Calculated properties

compound, space group, theory, result
Fe2RhSn, F-43m, PBE, volume per atom 14.5 A^3/atom
Ba₂H₃I, No. 164, r2SCANh, calculated Eg (direct) 3.68 eV; calculated Eg^SOC 3.28 eV; ρ 4.72 g cm⁻³; formation energy ΔEcp relative to the most competing phases -12 meV/atom
SrAg4As2, R-3m, r2SCAN, formation energy from the elements -0.38 eV/atom
FrAs₄O₆Cl, No. 191, r2SCAN, high-frequency dielectric constant ε∞ (r2SCAN) 3.49